Computed values

Crystal, Space group, Method, Total magnetic moment per atom [μB per atom]
antimony(III) oxyfluoride, P21/c, vdW-DF-cx, 0.00